Simulation summary

| Crystal | Symmetry | Functional | Theoretical band gap [eV] |
|---|---|---|---|
| tetragonal SrMgF4 | No. 88 | HISS | 10.25 |